DFT results

| Compound | Space group | System | Functional | Remark | Result |
|---|---|---|---|---|---|
| PbSe$_3$ | Pnma, #62 | neutral Se vacancy (V$_{\mathrm{Se}}$) (2-fold site), Pb-rich case, periodic cell with 32 atoms | LDA | doubtful: it includes the strain energy of another functional's geometry | formation energy 0.7 eV |
| MoPd$_2$Au$_2$ | P-3m1, #164 | - | HSE | - | density of states within about 0.2 eV of the Fermi level 0.627 states/eV per atom |
| TaMoS2Te2 | - | Nb substituting for Ta in a sheet, 1 in 6 | GGA-PBEsol | - | density of states within about 0.4 eV of the Fermi level 0.676 states/eV per atom |
| Fe$_8$Pt | I4/mmm, #139 | (1 0 0) slab, 4.3 Å thin film | HISS | - | work function 3.7 eV |
| tetragonal YMn₂B₂ | I4/mmm | C_B, 1 in 10 | r²SCAN+rVV10 | - | density of states within about 0.4 eV of the Fermi level 0.453 states/eV per atom; spin polarisation near the Fermi level -19.68 %; net spin moment of the cell 20.12 μB; largest spin moment on one atom 2.186 μB |
| MgZnS$_2$ | Pmn2$_1$, #31 | - | WC | doubtful: it includes the strain energy of another functional's geometry | formation energy -1.1 eV per atom |
| Mg$_3$Hf$_2$ | R-3m, #166 | (11-20) slab, 7.9 Å thin film | LDA | doubtful | density of states within about 0.2 eV of the Fermi level 0.909 states/eV per atom |
| GaAl$_5$As$_4$Sb$_2$ | P2, #3 | - | PBEsol+D3(BJ) | - | calculated widest gap near the Fermi level 0.686 eV; calculated gap between filled and empty levels 0.686 eV |